Computed values

MnPd2F6 [Pbcn] by r2SCAN+U => formation energy -1.93 eV per atom
Mo2FeO7 [C2/c, #15] by r2SCAN+U => lesser of the donor's d share of the valence edge and the acceptor's d share of the conduction edge 56 %